Simulation summary

| Formula | Space group | Case | Functional | Result |
|---|---|---|---|---|
| Ba6PdSe5 | C2/m, no. 12 | at 600 K | r2SCAN+rVV10 | phonon thermal conductivity 2.2 W/(m K); lattice thermal conductivity without isotope scattering 2.2 W/(m K); lattice thermal conductivity at a grain size of 100 nm 1.7 W/(m K); phonon thermal diffusivity 1.9 mm²/s; heat capacity at constant volume (C_v) 1.15 MJ/(m³ K); heat-capacity-weighted phonon–phonon linewidth in per cent of frequency 2.7 |
| CdCrO4 | Cmcm, no. 63 | at 300 K | r²SCAN | lattice thermal conductivity (κ_l) along [100] 5.2 W/(m K); lattice thermal conductivity κ_l in the b direction 2.7 W/(m K); lattice thermal conductivity κ_l in the c direction 3.4 W/(m K) |
| Ni2NbBO6 | Pnma, no. 62 | at 300 K | r2SCAN+U | lattice thermal conductivity (κ_l) along [100] 9.4 W/(m K); lattice thermal conductivity κ_l in the b direction 8.9 W/(m K); lattice thermal conductivity κ_l in the c direction 10 W/(m K) |
| Lu2O2S | P-3m1, no. 164 | at 600 K | r²SCAN | lattice thermal conductivity (κ_l) along [100] 7.7 W/(m K); lattice thermal conductivity κ_l in the b direction 7.7 W/(m K); lattice thermal conductivity κ_l in the c direction 5.0 W/(m K) |